First-principles data

We ran ωB97M-V//PBE0-D3(BJ) on the gas-phase reaction IrF6 + SiH4 → IrHF5 + SiH3F (remark: not checked against measurements) and found that its heat of reaction at 298 K (ΔH, negative if exothermic) is -135.5 kJ/mol, its Gibbs free energy of reaction at 298 K and 1 bar is -148 kJ/mol, its Gibbs free energy of reaction at 500 K and 1 bar is -156 kJ/mol and its Gibbs free energy of reaction at 700 K and 1 bar is -164 kJ/mol.

When AlMe2Cl adsorbed on the bare IrO2(110) surface (coverage 0.83 per nm², intact) is calculated with r2SCAN+rVV10 (remark: the thin slab distorts; at best metastable, as a reacted form is lower in r2SCAN+rVV10), the Bader charge on the adsorbate (net, positive for electron loss) is 0.33 e and the work function change upon adsorption is 0.11 eV.

When a Ga atom (bonded to 4 O; to 5 O without the defect; 2.39 Å from the defect) at an O vacancy (charge 0; the missing O was bonded to 2 In, 1 Ga and 1 Zn; nearest metals In at 2.1 Å, Zn at 2.2 Å, In at 2.3 Å, Ga at 2.4 Å and Zn at 3.3 Å) in InGaZnO4 in the amorphous state is calculated with DFT (r2SCAN) (remark: not checked against measurements; a learned potential made the glass; with the core hole its sign may differ), the Ga 1s XPS binding energy shift (initial-state approximation) referenced to the mean of all Ga sites in the defect-free film is 0.90 eV and the Ga 1s binding energy shift in the initial-state approximation, relative to the same atom without the defect is 0.49 eV.

We ran scalar-relativistic PBE0 on an isolated Mo⁰–Pd⁰ atom pair (lowest electronic state found, relative to the separate atoms) (remark: not checked against measurements) and found that its interatomic potential energy U(r) at r = 0.3 Å is 11321.2 eV, its interatomic potential energy U(r) at r = 0.35 Å is 7779.9 eV, its interatomic potential energy U(r) at r = 0.4 Å is 5385.2 eV, its interatomic potential energy U(r) at r = 0.45 Å is 3805.2 eV, its interatomic potential energy U(r) at r = 0.5 Å is 2781.2 eV and its interatomic potential energy U(r) at r = 0.6 Å is 1588.5 eV.

We ran DFT (r2SCAN) on the B_Si-Bi_Si associate in diamond cubic elemental silicon in Fd-3m, no. 227 (charge 0, C3v symmetry, local vibrational mode: the only one, 2-fold degenerate) and found that its Δω_harm (¹¹B→¹⁰B at defect B) is 25.3 cm⁻¹.

We ran DFT (LDA) on HfO2, polar orthorhombic phase (Pca21) ((011) film at +2% biaxial strain) (remark: not checked against measurements) and found that its mean strain-clamped static permittivity, electronic plus ionic is 23.0, its out-of-plane static dielectric constant at fixed strain is 23.2, its average high-frequency dielectric constant ε_∞ is 5.15, its ε_a at fixed strain (static, long axis) is 20.6, its static relative permittivity ε_r along the b axis at constant strain is 25.0 and its κ along the polar axis c (static, fixed strain) is 23.3.

We ran ωB97M-V//ωB97X-D3(BJ) on the gas-phase dissociative ionization e⁻ + Sn(O)Me2 → SnMe2 + O⁺ + 2 e⁻ (remark: not checked against measurements) and found that its 0 K thermochemical threshold energy is 17.34 eV.

We ran DFT (PBEsol) on the band of the Ge-S stretch of SH bonded to Ge (one mode per cell) at the reacting site after the step H2S(g) → SH* + H* (at two bonded surface atoms (bare Ge and bare Ge)) on H-terminated Ge(110) (apart from the reaction site) (1.4 nm² cell) (remark: not checked against measurements; the product may have lower forms) and found that its integrated IR absorption intensity per cell, polarised along the surface normal is 5.0 km/mol.

When one Re atom on defect-free freestanding single-layer 1H-WS2 is calculated with r2SCAN+rVV10 (remark: not checked against measurements; a trap on the path costs more to leave; assumes that the spin changes freely), the ΔE‡ for passage through the sheet, relative to the landing site is 2.15 eV.

When the Cl_C defect in zincblende carborundum (3C polytype, charge +2, spin 1/2, about Td symmetry, nucleus: C with 4 Si at 1.82 to 1.92 Å, 1.82 Å from the atom with the most spin, mean of 12 alike) is calculated with hybrid DFT (HSE06) (remark: the cell is far too small for this state), the smallest-magnitude principal value of the ¹³C hyperfine tensor is 2.97 MHz, the ¹³C hyperfine tensor eigenvalue with the second-largest absolute value is 3.67 MHz, the largest-magnitude principal value of the ¹³C hyperfine tensor is 3.82 MHz and the core contribution to A_iso(¹³C) is 0.78 MHz.

When the gas-phase abstraction SiHCl3 + CF3 → SiCl3 + CHF3 is calculated with transition-state theory with Eckart tunneling on r2SCAN-D4//ωB97X-D3(BJ), the log₁₀ of the rate coefficient in cm³ molecule⁻¹ s⁻¹ at 100 °C in the high-pressure limit is -14.4, the log₁₀ of the rate coefficient in cm³ molecule⁻¹ s⁻¹ at 200 °C in the high-pressure limit is -14.2, the log₁₀ of the rate coefficient in cm³ molecule⁻¹ s⁻¹ at 300 °C in the high-pressure limit is -14.1 and the log₁₀ of the rate coefficient in cm³ molecule⁻¹ s⁻¹ at 400 °C in the high-pressure limit is -14.0.

When the electron-induced ion-pair dissociation of gaseous Fe(CO)4(NH3) into NH3⁺ and Fe(CO)4⁻ is calculated with PBE0-D3(BJ)//ωB97X-D3(BJ) (remark: not checked against measurements; the double hybrid and the other functionals disagree), the 0 K thermochemical threshold energy is 8.75 eV.

When H on O's site in α-Al2O3 in R-3c (charge +1) is calculated with DFT (PBEsol), the H-Al bond length (2 nearest Al atoms) is 1.91 angstrom, the spring constant along the H–Al axis for each of the 2 nearest Al atoms is 0.2 eV/Å², the interatomic distance r(H–Al) to the 3rd through 4th closest Al atoms is 2.16 angstrom and the H–Al bond-stretching force constant k (3rd–4th closest Al atoms) is -1.1 eV/Å².

We ran DFT (r2SCAN) on an In atom (bonded to 7 O at 2.05 to 2.42 Å) in amorphous In-Ga-O with In:Ga = 1:1 (defect-free, quenched sample 1) (remark: such values missed their lab check, which had only other elements; a learned potential made the glass) and found that its ¹¹⁵In C_Q is -318 MHz and its quadrupolar asymmetry parameter η_Q is 0.11.

We ran scalar-relativistic Hartree-Fock on an isolated Ca⁰–Os⁰ atom pair (lowest electronic state found, relative to the separate atoms) (remark: not checked against measurements; lacks spin-orbit coupling, which matters here) and found that its interatomic potential energy U(r) at r = 1 Å is 143.8 eV, its interatomic potential energy U(r) at r = 1.1 Å is 91.38 eV, its interatomic potential energy U(r) at r = 1.2 Å is 58.95 eV, its interatomic potential energy U(r) at r = 1.3 Å is 38.31 eV, its interatomic potential energy U(r) at r = 1.4 Å is 25.14 eV and its interatomic potential energy U(r) at r = 1.5 Å is 16.89 eV.

When randomly placed P atoms on Ti sites in Ti in P63/mmc (3.1 per 100 lattice sites) is calculated with DFT (PBEsol), the crystal density is 4.78 g/cc and the relative volume difference from the pristine crystal with the same number of sites (uncertain by 0.5 percentage points or more) is -1.7 %.